Computed values

layered hexagonal phase of AlN containing lithium at 8.33% and hafnium at 16.7% of the cation sites, constrained to stay flat, zero stress, one Al36Hf8Li4N48 special quasirandom structure (SQS)
functional: DFT (LDA)
remark: the same calculation in HSE06 missed its lab check
computed energy gap (counting any defect levels): 1.46 eV

PtSSe (S-Pt-Se from the bottom) on GaS bilayer in AbbA BaC stacking, stacking notation starts at the bottom, capitals mark anions, common in-plane lattice imposed on the layers
functional: rev-vdW-DF2
remark: not checked against measurements
computed energy gap: 1.14 eV

wurtzite AlN alloyed with Zn and Si at 16.7% and 16.7% of the cation sites, respectively, film orientation (0001), biaxial strain 0%, one Al32Zn8Si8N48 SQS, switching path: uniform, via layered hexagonal
functional: HSE06 on r²SCAN+rVV10 geometries
computed energy gap (at the transition state): 3.97 eV

La:HfO2 in the non-polar Pbcn phase, with La on 6.25% of cation sites and compensating V_O on 1.56% of O sites, epitaxially strained to the (111) plane of the polar phase at +3% biaxial strain, in its own lowest-energy orientation, single Hf30La2O63 SQS
functional: DFT (PBEsol)
remark: not checked against measurements
computed energy gap (counting any defect levels): 3.54 eV

t-phase HfO2 (space group P42/nmc) with 12.5 cation% Y and 6.25 cation% W, zero stress, one Hf26Y4W2O64 special quasirandom structure (SQS)
functional: HSE06 on r²SCAN+rVV10 geometries
remark: not checked against measurements; the tetragonal cell is distorted, and is tetragonal only on average
computed energy gap (counting any defect levels): 4.46 eV

non-polar orthorhombic (Pbcn) HfO2 with N on 3.12% of the anion sites and compensating vacancies on 1.56% of the O sites, pseudomorphic to the polar phase's (001) plane biaxially strained by -2%, adopting its own minimum-energy orientation, Hf32O61N2 cell
functional: HSE06 on r²SCAN+rVV10 geometries
remark: not checked against measurements
computed energy gap (counting any defect levels): 4.55 eV

Ruddlesden-Popper Sr4Ti3O10 with 2 La and 2 Na substituting for Sr per 2 formula units, lowest arrangement found, stress-free, space group Pc
functional: HSE06 on r²SCAN+rVV10 geometries
remark: not checked against measurements; the Ruddlesden-Popper cell can't hold tilts that may lower it; its symmetry isn't settled
computed energy gap: 3.69 eV

(Gd,Ge):Hf0.5Zr0.5O2, tetragonal P42/nmc, 6.25% Gd plus 3.12% Ge cation-site substitution with compensating vacancies on 1.56% of O sites, zero stress, one Zr15Hf14Gd2GeO63 special quasirandom structure (SQS)
functional: hybrid DFT (HSE06)
remark: not checked against measurements; 4f levels left out
computed energy gap (counting any defect levels): 5.83 eV

antipolar o-HfO2 (Pbca) with 6.25% Ca cation substitution compensated by 3.12% vacancies on the O sublattice, epitaxially strained to the (001) plane of the polar phase at +2% biaxial strain, in its own lowest-energy orientation, single Hf30Ca2O62 SQS
functional: HSE06 on r²SCAN+rVV10 geometries
remark: not checked against measurements
computed energy gap (counting any defect levels): 5.32 eV

perovskite CaTiO3:Bi,Li (1 Bi_Ca + 1 Li_Ca per 8 f.u.), unstressed, most stable arrangement identified, Pm space group
functional: DD-PBE0 on r²SCAN+rVV10 geometries
remark: not checked against measurements
computed energy gap: 3.48 eV

Cr-doped rocksalt GaN with 16.7% of the cation sites substituted, zero stress, one Ga40Cr8N48 special quasirandom structure (SQS)
functional: DFT (PBEsol)
remark: the same calculation in HSE06 missed its lab check; an electronic state is unsure
computed energy gap (counting any defect levels): 0.10 eV

Ba:Hf0.75Zr0.25O2 in the non-polar Pbcn phase, with Ba on 3.12% of cation sites and compensating V_O on 1.56% of O sites, zero stress, one Hf23Zr8BaO63 special quasirandom structure (SQS)
functional: DFT (PBEsol)
remark: not checked against measurements
computed energy gap (counting any defect levels): 3.98 eV

Se-doped wurtzite ZnO (8.33% anion substitution), Zn48O44Se4 cell at zero stress, most favorable ferroelectric switching path found without constraints in 48 formula units
functional: HSE06 on r²SCAN+rVV10 geometries
computed energy gap (at the transition state): 2.12 eV

P21/c ZrO2 with 3.12% of the cations replaced by Al and 3.12% by V, zero stress, one Zr30AlVO64 special quasirandom structure (SQS)
functional: HSE06 on r²SCAN+rVV10 geometries
remark: not checked against measurements
computed energy gap (counting any defect levels): 3.23 eV

monolayer Ga2S2Se in the α-In2Se3 structure with atomic sequence S–Ga–S–Ga–Se from bottom to top, polar form = fourfold metal below, reversed form = fourfold metal above, evaluated at the polar form's lattice
functional: r²SCAN+rVV10
remark: not checked against measurements
computed energy gap: 2.29 eV

polar orthorhombic (Pca21) Hf0.5Zr0.5O2 with Be on 3.12% of the cation sites and compensating vacancies on 1.56% of the O sites, epitaxially strained to the (001) plane of the polar phase at -2% biaxial strain, in its own lowest-energy orientation, single Zr16Hf15BeO63 SQS
functional: DFT (PBEsol)
remark: not checked against measurements
computed energy gap (counting any defect levels): 3.86 eV